DFT results

When electrons in scheelite-type LuVO4 (I41/a) is calculated with HSE06 with spin–orbit coupling, the (S²σ/τ)_max at T = 300 K is 6.9 ×10¹⁰ W/(m K² s), the (S²σ/τ)_max at T = 600 K is 20 ×10¹⁰ W/(m K² s) and the (S²σ/τ)_max at T = 900 K is 27 ×10¹⁰ W/(m K² s). When mobile electrons in MgTe (magnesium telluride) (R3m, No. 160) is calculated with r2SCAN with spin–orbit coupling, the peak τ-scaled power factor σS²/τ at 300 K under the constraint abs(S) ≥ 100 μV K⁻¹ is 1.8 ×10¹⁰ W/(m K² s) and the peak τ-scaled power factor σS²/τ at 600 K under the constraint abs(S) ≥ 100 μV K⁻¹ is 42 ×10¹⁰ W/(m K² s). When mobile electrons in Ta$_2$O$_5$ (tantalum oxide) (Cm, No. 8) is calculated with HSE06 with spin–orbit coupling, the (S²σ/τ)_max at T = 300 K is 8.4 ×10¹⁰ W/(m K² s), the (S²σ/τ)_max at T = 600 K is 12 ×10¹⁰ W/(m K² s) and the (S²σ/τ)_max at T = 900 K is 13 ×10¹⁰ W/(m K² s). When mobile electrons in LiAlSi (lithium aluminum silicide) (F$\bar{4}$3m, No. 216) is calculated with r2SCAN with spin–orbit coupling (remark: The undoped crystal's own electrons and holes change the coefficient by 10 μV/K or more up to 10¹⁹ per cm³ at 600 K and up to 10²⁰ at 900 K, and the second set's often at heavier doping and lower temperature too. Those values, of which some even have their sign reversed, hang on the gap, and on giving electrons and holes the same relaxation time. r2SCAN usually makes a gap too narrow. HSE06 gives these bands a gap of 0.47 eV), the peak τ-scaled power factor σS²/τ at 900 K under the constraint abs(S) ≥ 100 μV K⁻¹ is 42 ×10¹⁰ W/(m K² s). We ran HSE06 with spin–orbit coupling on mobile electrons in Ca2 Mg1 N1 Sb1 (P4/mmm, No. 123) and found that its (S²σ/τ)_max at T = 300 K is 2.7 ×10¹⁰ W/(m K² s), its (S²σ/τ)_max at T = 600 K is 5.0 ×10¹⁰ W/(m K² s) and its (S²σ/τ)_max at T = 900 K is 12 ×10¹⁰ W/(m K² s). When mobile electrons in Rb2 S3 Si1 (C2/m, No. 12) is calculated with r2SCAN with spin–orbit coupling, the (S²σ/τ)_max at T = 300 K is 5.0 ×10¹⁰ W/(m K² s), the (S²σ/τ)_max at T = 600 K is 13 ×10¹⁰ W/(m K² s) and the (S²σ/τ)_max at T = 900 K is 19 ×10¹⁰ W/(m K² s). When mobile electrons in NaCl-type LaN is calculated with HSE06 with spin–orbit coupling, the (S²σ/τ)_max at T = 300 K is 9.2 ×10¹⁰ W/(m K² s), the (S²σ/τ)_max at T = 600 K is 25 ×10¹⁰ W/(m K² s) and the (S²σ/τ)_max at T = 900 K is 45 ×10¹⁰ W/(m K² s). We ran r2SCAN with spin–orbit coupling on valence-band holes in Rb$_2$SnAs$_2$ (rubidium tin arsenide) (Ibam, No. 72) (remark: The undoped crystal's own electrons and holes change the coefficient by 10 μV/K or more up to 10¹⁸ per cm³ at 900 K, and the second set's often at heavier doping and lower temperature too. Those values hang on the gap, and on giving electrons and holes the same relaxation time. r2SCAN usually makes a gap too narrow. HSE06 gives these bands a gap of 1.59 eV) and found that its (S²σ/τ)_max at T = 300 K is 5.8 ×10¹⁰ W/(m K² s), its (S²σ/τ)_max at T = 600 K is 13 ×10¹⁰ W/(m K² s) and its (S²σ/τ)_max at T = 900 K is 19 ×10¹⁰ W/(m K² s).